Computed values

1. amorphous InZnO_x (In/Zn = 1/3), Zn atom (bonded to 4 O; 3.42 Å from the defect) at an O vacancy (charge 0; the missing O was bonded to 2 In and 1 Zn; nearest metals In at 2.0 Å, In at 2.1 Å, Zn at 2.6 Å, Zn at 2.8 Å and Zn at 3.4 Å): HSE06 on r2SCAN geometries (remark: such values missed their lab check; a learned potential made the glass; it may ionize in a larger cell) ⁶⁷Zn quadrupolar coupling constant C_Q 18.3 MHz
2. α-Al2O3 (space group R-3c), Hf on Al's site next to Y on Al's site, in its lowest form at each charge: DFT-HSE06 (remark: not checked against measurements) (0/1+) CTL above the VBM 6.49 eV, pressure coefficient of ε(+1/0) − E<sub>V</sub> 13 meV/GPa, pressure coefficient of E<sub>C</sub> − ε(+1/0) 38 meV/GPa